Simulation summary

PBEsol + Landauer transport run on Σ77 (645)[11-2] symmetric tilt grain boundary in fcc Ir (remark: the same calculation in r2SCAN missed its lab check) finished: Sharvin-corrected specific resistance = 0.476 fΩ m², 1 − T̄ (T̄ = mean electron transmission probability) = 48.1 %, Landauer conductance per unit area = 1.009 ×10¹⁵ S/m²
LAK + Landauer transport run on Σ51 (772)[1-10] symmetric tilt grain boundary in bcc Mo (remark: the same calculation in r2SCAN missed its lab check) finished: Sharvin-corrected specific resistance = 0.937 fΩ m², 1 − T̄ (T̄ = mean electron transmission probability) = 51.5 %, Landauer conductance per unit area = 0.5498 ×10¹⁵ S/m²
LAK + Landauer transport run on bcc Mo(110) / W-terminated W5Si3-type W5Si3(110) junction, bottom-up sequence, lattice matching 18:4 (surface cells), largest strain 2.3%, in-plane rotation of close-packed rows 7° per successive crystal (remark: the same calculation in r2SCAN missed its lab check on sharp joins of pure metals; an idealized interface; may not be converged) finished: Sharvin-corrected specific resistance = 2.80 fΩ m², 1 − T̄ for electrons incident from the lower Mo (T̄ = mean transmission probability) = 78.2 %, ⟨R⟩ from the top W5Si3 side = 52.3 %, Landauer conductance per unit area = 0.2332 ×10¹⁵ S/m²
r2SCAN + Landauer transport run on asymmetric 38.8° grain boundary (-8 -11 10)/(16 -5 -2) (Σ95) in CsCl-type RuAl (remark: this method missed its lab check on pure metals' clean boundaries; a form of nearly equal energy has another resistance) finished: Sharvin-corrected specific resistance = 1.53 fΩ m², mean electron reflectivity seen from the (-8 -11 10) grain = 68.1 %, mean electron reflectivity seen from the (16 -5 -2) grain = 66.4 %, Landauer conductance per unit area = 0.4408 ×10¹⁵ S/m²
LAK + Landauer transport run on face-centred cubic Rh(111) contact with a 11-atomic-layer rocksalt-structure TiN(111) interlayer, N-terminated, layers given from bottom to top, coincidence supercell of 9:7:9 surface cells, strain ≤ 1.2%, close-packed directions rotated by 19° then 19° from one crystal to the next, leads in twin orientation (remark: the same calculation in r2SCAN missed its lab check on sharp joins of pure metals; an idealized interface) finished: Sharvin-corrected specific resistance = 2.48 fΩ m², 1 − T̄ (T̄ = mean electron transmission probability) = 84.8 %, Landauer conductance per unit area = 0.3411 ×10¹⁵ S/m²
r2SCAN + Landauer transport run on Ni substituting for Si at the asymmetric 104° grain boundary (2 -3 5)/(-1 0 -1) in MnP-type NiSi, lowest arrangement found, 6.33 antisite atoms per nm² (remark: this method missed its lab check on pure metals' clean boundaries; may depend on the cell's size; may not be converged) finished: Sharvin-corrected specific resistance = 2.72 fΩ m², mean electron reflectivity seen from the (2 -3 5) grain = 60.5 %, mean electron reflectivity seen from the (-1 0 -1) grain = 63.4 %, Landauer conductance per unit area = 0.2281 ×10¹⁵ S/m²
PBEsol + Landauer transport run on Σ51 (551)[1-10] symmetric tilt grain boundary in rock-salt ZrN (remark: the same calculation in r2SCAN missed its lab check on pure metals' clean boundaries) finished: Sharvin-corrected specific resistance = 0.634 fΩ m², 1 − T̄ (T̄ = mean electron transmission probability) = 41.9 %, Landauer conductance per unit area = 0.6611 ×10¹⁵ S/m²
PBEsol + Landauer transport run on metal-to-metal interface of fcc Cu(111) with an interfacial H dose of 7.5 × 10¹⁴ at/cm², stacking from bottom to top, close-packed rows parallel, leads aligned (remark: the same calculation in r2SCAN missed its lab check on sharp joins of pure metals; an idealized interface) finished: Sharvin-corrected specific resistance = 0.135 fΩ m², 1 − T̄ (T̄ = mean electron transmission probability) = 13.1 %, Landauer conductance per unit area = 0.9688 ×10¹⁵ S/m²
PBEsol + Landauer transport run on Σ3 (22-1)/(001)[1-10] asymmetric tilt grain boundary in fluorite CoSi2 (remark: the same calculation in r2SCAN missed its lab check on pure metals' clean boundaries; a lower structure may exist) finished: Sharvin-corrected specific resistance = 2.54 fΩ m², mean electron reflectivity seen from the (22-1) grain = 67.6 %, mean electron reflectivity seen from the (001) grain = 66.9 %, Landauer conductance per unit area = 0.2651 ×10¹⁵ S/m²
r2SCAN + Landauer transport run on hcp Ru(0001) / 6 atomic planes of Ta-terminated anti-CdI2-type Ta2N(0001) / hcp Ru(0001) junction, stack listed bottom to top, 9:7:9 surface unit cells, maximum strain 0.2%, twist between close-packed rows of successive crystals 19° then 19° (remark: this method missed its lab check on sharp joins of pure metals; an idealized interface) finished: Sharvin-corrected specific resistance = 1.45 fΩ m², 1 − T̄ (T̄ = mean electron transmission probability) = 71.2 %, Landauer conductance per unit area = 0.4891 ×10¹⁵ S/m²
PBEsol + spin-orbit coupling + Landauer transport run on Σ3 (112)[1-10] symmetric tilt grain boundary (coherent twin) in bcc Ta (remark: the same calculation in r2SCAN missed its lab check) finished: Sharvin-corrected specific resistance = 0.356 fΩ m², 1 − T̄ (T̄ = mean electron transmission probability) = 38.6 %, Landauer conductance per unit area = 1.085 ×10¹⁵ S/m²
LAK + Landauer transport run on CsCl-type NiAl (-1 1 11)/(-7 7 5) asymmetric tilt GB (θ = 55.9° about [110]) (remark: the same calculation in r2SCAN missed its lab check on pure metals' clean boundaries; a form of nearly equal energy has another resistance) finished: Sharvin-corrected specific resistance = 0.823 fΩ m², mean electron reflectivity seen from the (-1 1 11) grain = 43.3 %, mean electron reflectivity seen from the (-7 7 5) grain = 48.1 %, Landauer conductance per unit area = 0.5550 ×10¹⁵ S/m²
r2SCAN + Landauer transport run on the L12 Al3Sc(111) / 8.1 Si atoms per nm² / L12 Al3Sc(111) junction, listed from the bottom up, close-packed rows parallel, the two leads twinned (remark: this method missed its lab check on sharp joins of pure metals; an idealized interface) finished: Sharvin-corrected specific resistance = 0.981 fΩ m², 1 − T̄ (T̄ = mean electron transmission probability) = 34.6 %, Landauer conductance per unit area = 0.3528 ×10¹⁵ S/m²
PBEsol + Landauer transport run on Σ7 (111) twist grain boundary in fluorite NiSi2 (remark: the same calculation in r2SCAN missed its lab check on pure metals' clean boundaries) finished: Sharvin-corrected specific resistance = 3.50 fΩ m², 1 − T̄ (T̄ = mean electron transmission probability) = 68.2 %, Landauer conductance per unit area = 0.1949 ×10¹⁵ S/m²
r2SCAN + Landauer transport run on bcc-W(110)/Cl/bcc-W(110) with an interfacial Cl areal density of 3.5 nm⁻², layers listed bottom to top, close-packed directions aligned (remark: this method missed its lab check on sharp joins of pure metals; an idealized interface; a lower structure may exist) finished: Sharvin-corrected specific resistance = 0.896 fΩ m², 1 − T̄ (T̄ = mean electron transmission probability) = 41.8 %, Landauer conductance per unit area = 0.4661 ×10¹⁵ S/m²
LAK + Landauer transport run on asymmetric (1 0 1)/(4 3 -5) GB with 44° misorientation in Os2Al3-type Ru2Al3 (remark: the same calculation in r2SCAN missed its lab check on pure metals' clean boundaries) finished: Sharvin-corrected specific resistance = 2.47 fΩ m², mean electron reflectivity seen from the (1 0 1) grain = 53.4 %, mean electron reflectivity seen from the (4 3 -5) grain = 56.3 %, Landauer conductance per unit area = 0.2218 ×10¹⁵ S/m²